PET-OMat-S (machine-learned potential) run on LuCuSrSe3 (Cmcm) finished: volume per atom = 24.0 Å³ per atom
LDA run on KCr3S5 (C2/m), Cd substituting for Cr (site 1 of 4), 1 in 12 (remark: not the ground state) finished: total magnetic moment per cell = 32 Bohr magnetons, maximum spin magnetic moment on a single atom = 3.269 Bohr magnetons
r2SCAN run on Sc6Mn3AlGa2C3 (C2/m) finished: formation energy from the elements = -0.50 eV atom⁻¹
HSE06 run on AlCa2GeP (P21/m, monoclinic) finished: formation energy from the elements = -0.83 eV atom⁻¹
HSE06 run on SrAu2Al2 (I4/mmm), (100) surface, 4.3 Å film finished: theoretical bandgap energy = 0.00 eV
PET-OMAD-S (machine-learned potential) run on Ga3La2N6Y (C2, monoclinic) finished: Voigt–Reuss–Hill shear modulus = 49.84 GPa, isotropic Young's modulus in the Voigt–Reuss–Hill (VRH) scheme = 133.0 GPa, highest Γ-point phonon frequency of the simulation cell = 727.1 cm-1, ΔE_mix vs. P3121 LaGaN2 and P3121 YGaN2 = -0.672 meV atom⁻¹, Hill-averaged Poisson ratio = 0.335, longitudinal wave velocity of the polycrystalline aggregate = 5.645 km s⁻¹
r²SCAN+D3(BJ) run on Ta2Pt3S2Se8 (C2/m), sheet, 1 layer finished: formation energy from the elements = -0.52 eV atom⁻¹
PBEsol run on NbV2C (Cmcm), (010) surface, 4.4 Å film finished: D(E) averaged from about 0.2 eV below to about 0.2 eV above EF = 1.316 states/eV per atom
HSE06 run on FeSi2Ti2(010) surface (C2/m, monoclinic), slab thickness = 3.7 Å finished: D(E) averaged from about 0.2 eV below to about 0.2 eV above EF = 0.410 states/eV per atom
optPBE-vdW run on InRhSrZn(11-20) surface (R3m, rhombohedral), slab thickness = 8.8 Å (remark: doubtful: it includes the strain energy of another functional's geometry) finished: specific surface energy = 0.83 J/m2
HSE06 run on Y4Al2O (I4/mmm), (100) surface, 11.4 Å film finished: work function φ = 3.04 eV
HSE06 run on La2SbSe(11-20) surface (R-3m, rhombohedral), slab thickness = 6.6 Å finished: theoretical bandgap energy = 0.00 eV
LDA run on MgZnSiO4 (C2/m), neutral Mg vacancy (site 1 of 2), 28-atom cell (remark: doubtful: the moment doesn't fit the electron count, so bands are partly filled on this k-mesh) finished: theoretical width of the largest electronic gap close to EF = 3.441 eV, theoretical E_gap (HOMO-LUMO) = 0.000 eV
PBEsol run on Ba3As2P (P-62m), neutral O interstitial, 36-atom cell, from the pure elements finished: defect formation enthalpy ΔHf = -3.28 eV
EV93 run on Ba3Ti2MnO9 (P-3m1) finished: maximum spin magnetic moment on a single atom = 2.716 Bohr magnetons
r2SCAN run on Nd2Sn2O7 (Fd-3m), S substituting for O (next to 4 Nd), 1 in 28 finished: theoretical width of the largest electronic gap close to EF = 1.806 eV, theoretical E_gap (HOMO-LUMO) = 1.806 eV; vs lab value: undoped Nd2Sn2O7 (pyrochlore, Fd-3m): band gap 3.5 eV